Calculated properties

[rev-vdW-DF2] solid Mn(C5H4I)(CO)3 (C5H4I has SMILES Ic1cc[cH-]c1), molecular crystal, P212121, Z = 4 (primitive cell): mean Mn-C bond length = 2.009 Å, shortest intermolecular I-O contact = 3.17 Å, shortest intermolecular O-H contact = 2.46 Å, shortest intermolecular C-H contact = 2.90 Å, shortest intermolecular Mn-C contact = 4.14 Å